r2SCAN+rVV10 shifted to the HSE06 gap gives C24H22CuN4O8 (space group P-1) an onset of direct absorption at 1 per μm of 4.96 eV, a computed onset above band gap of 1.03 eV, an onset of direct absorption at 10 per μm of 5.57 eV, a direct absorption at 589 nm of 0.00 per μm and an efficiency of an ideal solar cell 0.5 μm thick by direct absorption of 0.0 %.

r2SCAN+rVV10 shifted to the HSE06 gap gives potassium lanthanum magnesium bromide (KLaMgBr<sub>6</sub>) (space group P-31c) an onset of direct absorption at 1 per μm of 5.46 eV, a computed onset above band gap of 0.04 eV, an onset of direct absorption at 10 per μm of 5.80 eV, a direct absorption at 589 nm of 0.00 per μm and an efficiency of an ideal solar cell 0.5 μm thick by direct absorption of 0.0 %.

r2SCAN shifted to the HSE06 gap predicts that Tl<sub>4</sub>Si<sub>5</sub>O<sub>12</sub> (space group C2/c) has an onset of direct absorption at 1 per μm of 4.25 eV, a computed onset above band gap of 0.12 eV, an onset of direct absorption at 10 per μm of 4.53 eV, a direct absorption at 589 nm of 0.00 per μm and an efficiency of an ideal solar cell 0.5 μm thick by direct absorption of 0.0 %.

r2SCAN+rVV10 shifted to the HSE06 gap gives C<sub>4</sub>H<sub>9</sub>N<sub>7</sub> (space group P2<sub>1</sub>/m) an onset of direct absorption at 1 per μm of 6.59 eV, a computed onset above band gap of 0.13 eV, an onset of direct absorption at 10 per μm of 6.63 eV, a direct absorption at 589 nm of 0.00 per μm and an efficiency of an ideal solar cell 0.5 μm thick by direct absorption of 0.0 %.

r2SCAN shifted to the HSE06 gap predicts that MgBaHF<sub>3</sub> (space group Cmcm) has an onset of direct absorption at 1 per μm of 6.20 eV, a computed onset above band gap of 0.14 eV, an onset of direct absorption at 10 per μm of 6.21 eV, a direct absorption at 589 nm of 0.00 per μm and an efficiency of an ideal solar cell 0.5 μm thick by direct absorption of 0.0 %.

r2SCAN shifted to the HSE06 gap gives BaCu<sub>2</sub>As<sub>2</sub>O<sub>8</sub> (space group P2<sub>1</sub>/c) an onset of direct absorption at 1 per μm of 4.15 eV, a computed onset above band gap of 0.03 eV, an onset of direct absorption at 10 per μm of 4.22 eV, a direct absorption at 589 nm of 0.00 per μm and an efficiency of an ideal solar cell 0.5 μm thick by direct absorption of 0.0 %.

r2SCAN+rVV10 shifted to the HSE06 gap gives C14H8Ag2N8 (space group P-1) an onset of direct absorption at 1 per μm of 3.15 eV, a computed onset above band gap of 0.19 eV, an onset of direct absorption at 10 per μm of 4.35 eV, a direct absorption at 589 nm of 0.00 per μm and an efficiency of an ideal solar cell 0.5 μm thick by direct absorption of 3.2 %.

r2SCAN shifted to the HSE06 gap predicts that Gd<sub>2</sub>Si<sub>4</sub>CN<sub>6</sub> (space group P2<sub>1</sub>/c) has an onset of direct absorption at 1 per μm of 4.41 eV, a computed onset above band gap of 0.17 eV, an onset of direct absorption at 10 per μm of 4.77 eV, a direct absorption at 589 nm of 0.00 per μm and an efficiency of an ideal solar cell 0.5 μm thick by direct absorption of 0.0 %.